hexagonal WSnS₄ (P-6m2) by DFT-LDA => calculated band gap 0.0 eV
tetragonal InScB₂N₄ (I-42m) by hybrid DFT (HSE06) => calculated direct band gap 3.501 eV
orthorhombic PbCdSn₂Te₂Se₂ (Pmmm) by mBEEF => mean atomic volume 29 A^3/atom
BiGaS3 (P21/m) by DFT (PBEsol) (remark: doubtful: two programs disagree under PBEsol) => mean atomic volume 26 A^3/atom
SnGe4C (P3m1) by DFT-LDA => mean atomic volume 21 A^3/atom
Zn5InTe (P4/mmm) by MACE-MPA-0 (machine-learned potential) (remark: without LO-TO splitting) => highest-frequency Γ mode without LO–TO splitting 126 1/cm
Cd2HgZn3O6 (P3m1), on the lattice of Mg2HgZn3O6 by TM => calculated band gap 0.0 eV
monoclinic Sn₆SiGe₅ (Cm) by DFT (r2SCAN) => ρ 5.375 g/cc, mean nearest-neighbour distance 2.538 Å, unit-cell edge length a 7.495 Å, unit-cell edge length b 12.89 Å, length of lattice vector c 7.498 Å, β (conventional cell) 109.7 deg
AlB4N5 (I-4), +1.5% biaxial strain in the (001) plane by hybrid DFT (HSE06) => calculated band gap 5.3 eV
tetragonal Cs₂SnCl₂I₂ (I4/mmm), under biaxial strain of -0.8% in the (100) plane by PET-OMAD-S+D3(BJ) (machine-learned potential) => mean atomic volume 38 A^3/atom
orthorhombic CaMgPb (Pnma) by DFT-LDA => calculated band gap 0.0 eV
hexagonal RbScO₂ (P6₃/mmc), ε_[1-100] = +2%, uniaxial by DFT (r2SCAN) => strain energy 3.569 meV atom⁻¹, uniaxial normal stress (compression negative) 3.864 GPa